| formula | space group | theory | result |
|---|---|---|---|
| Hf6InSn | Pm-3 | r2SCAN | magnetisation 0.052 T; spin polarisation at Fermi level 18 % |
| ZrMn2Al5 | I4/mmm | r2SCAN | magnetisation 0.53 T; spin polarisation at Fermi level -35 % |
| CuMnCrS4 | Imma | r2SCAN | magnetisation 0.59 T; spin polarisation at Fermi level 97 % |
| monoclinic Rb2NpPuS4 | No. 10 | r2SCAN+rVV10 | magnetisation 0.46 T |
| rhombohedral SrRh2Cu | No. 160 | r2SCAN | magnetisation 0.14 T; spin polarisation at Fermi level -50 % |
| C32H22CuN8O4S4 | P1 | r2SCAN+rVV10 | magnetisation 0.015 T |
| Sr2AmNbO6 | P21/c | r2SCAN | magnetisation 0.48 T |
| CrNiIr2 | I4/mmm | r2SCAN | magnetisation 0.11 T; spin polarisation at Fermi level 52 % |
| FePd14Pt | Amm2 | r2SCAN | magnetisation 0.45 T; spin polarisation at Fermi level -72 % |
| triclinic Ba2Mn2TiSi2O9(PO4) | No. 2 | r2SCAN+U | magnetisation 0.38 T |
| tetragonal Nb14FeIr | No. 123 | r2SCAN | magnetisation 0.034 T; spin polarisation at Fermi level -7 % |
| rhombohedral Li7PuO6 | No. 146 | r2SCAN+U | magnetisation 0.25 T |
| trigonal Cs2CeYSe4 | No. 164 | r2SCAN+rVV10 | magnetisation 0.044 T |
| trigonal Cs3Cu2MnCl9 | No. 164 | r2SCAN+U+rVV10 | magnetisation 0.096 T; spin polarisation at Fermi level 100 % |
| Ba2EuReO6 | Fm-3m | r2SCAN | magnetisation 0.61 T; spin polarisation at Fermi level 100 % |
| La3TiSe6 | Cmc21 | r2SCAN+rVV10 | magnetisation 0.040 T |